First-principles data

formula; system; method; remark; result
hydroxylated monoclinic ZrO2(-111), with 4.5 bridging OH per nm²; reaction O-H* + MoOCl4 → O-MoOCl3* + HCl, 1.33 nm² cell; rev-vdW-DF2//r²SCAN+rVV10; not checked against measurements; reaction energy (from the separated reactants to the separated products) -1.96 eV
bare W(110) facet; reaction MoOCl4 → MoOCl3* + Cl* (dissociative adsorption), surface cell area 1.13 nm²; rev-vdW-DF2//r²SCAN+rVV10; "not checked against measurements; a structure isn't fully relaxed"; reaction energy (from the separated reactants to the product, at the best site found) -6.62 eV
CH3Cl* dissociation to CH3* + Cl* on the NiSi(111) surface exposing both Ni and Si; -; RPBE//rev-vdW-DF2; not checked against measurements; reaction energy (each species adsorbed separately) -2.44 eV
(CH3)3CN* dissociation to CH3C(CH3)N* and CH3* on the silicon-terminated hexagonal MoSi2(10-11) surface; -; r²SCAN+rVV10//rev-vdW-DF2; not checked against measurements; reaction energy (each species adsorbed separately) -0.41 eV